DFT results

At the HSE level, Ca2HfSnN4 (P2/m) shows a theoretical Eg of 2.3 eV.
According to r2SCAN+U, the lanthanum cobalt manganese oxide La₈CoMn₇O₂₄ (#221) has a Co magnetic moment of 0.66 μB.
According to r2SCAN+rVV10, the cesium copper zinc selenide CsCuZnSe₂ (#67) has a ΔE_hull of 37 meV per atom, a cohesion energy of 3.25 eV per atom and a calculated density of 5.22 g/cm³.
According to r2SCAN+rVV10, potassium trichlorostannate (#62) has a theoretical Eg of 3.4 eV.
According to r²SCAN, the strontium platinum germanide SrPtGe (#198) has a bulk modulus B of 78 GPa.
According to r²SCAN, Mg₂(PO₄)Cl (#33) has an average QTAIM atomic volume of Mg of 5.1 Å3, an average QTAIM atomic volume of P of 2.7 Å3, an average QTAIM atomic volume of O of 15.4 Å3 and an average QTAIM atomic volume of Cl of 29.8 Å3.
At the r2SCAN+rVV10 level, the cesium cerium scandium sulfide Cs₂Ce₂ScS₆ (#12) shows a net magnetic moment μ of 0.1 μB/atom.
At the r²SCAN level, the chromium manganese cobalt silicide CrMnCoSi (#216) shows an Im ε_inter at ħω = 3 eV of 22 and an Im ε_inter at ħω = 5 eV of 9.6.
At the r²SCAN level, intermetallic VCoRu₂ (#123) shows a d(log moment)/d(log volume) of 3.40 and a K of 261 GPa.
According to r2SCAN+rVV10, KHC₄O₄F₂ (#57) has a minimum hydrogen–oxygen bond distance d_min of 1.19 Å, a minimum carbon–oxygen bond distance d_min of 1.23 Å, a minimum carbon–fluorine bond distance d_min of 1.34 Å and a minimum potassium–oxygen bond distance d_min of 2.79 Å.
According to r²SCAN, the iron cobalt germanide FeCo₃Ge (#63) has a per-atom electron population of the occupied Ge(4p) states of 3.4 and a barycentre of the filled part of the Ge 4p band referenced to the Fermi energy of -4.97 eV.
According to r²SCAN, intermetallic NbV₂WMo₅ (#36) has a V/N of 15 Å^3/atom.
At the r²SCAN level, intermetallic Zr₂FeCo (#225) shows a Zr 4d partial density of states at the Fermi level per eV per Zr atom of 0.43, a Fe 3d partial density of states at the Fermi level per eV per Fe atom of 0.34 and a Co 3d partial density of states at the Fermi level per eV per Co atom of 0.25.
According to r²SCAN, the lanthanum gallium germanide La₂Ga₂Ge (#63) has a ħω_p of 2.50 eV, a Fermi velocity vF (rms) of 3.95 ×10⁵ m/s, a resistivity–mean free path product (ρλ) of 33.1 ×10⁻¹⁶ Ω m², a lowest plasma frequency ωp of 0.95 eV, a largest principal plasma frequency of 3.36 eV and a resistivity × MFP along the best axis of 17.7 ×10⁻¹⁶ Ω m².
According to r2SCAN+rVV10, the cesium palladium rhodium sulfide Cs₂Pd₂RhS₄ (#69) has a minimum rhodium–sulfur bond distance d_min of 2.34 Å, a minimum palladium–sulfur bond distance d_min of 2.36 Å and a minimum cesium–sulfur bond distance d_min of 3.54 Å.
At the HSE level, the barium gallium bismuth arsenide Ba₂GaBiAs (#11) shows a theoretical Eg of 0.0 eV.